First-principles data

Formula, Symmetry, Functional, m_h* (harmonic average over directions) [m_e], Voigt–Reuss–Hill shear modulus [GPa], Aggregate Young's modulus Y (VRH) [GPa], Second-order elastic constant C11 [GPa], Second-order elastic constant C12 [GPa]
ordered Cd0.5Hg0.5I2, P-4m2, PBE+D3, 0.561, 5.33, 14.18, 31.68, 3.74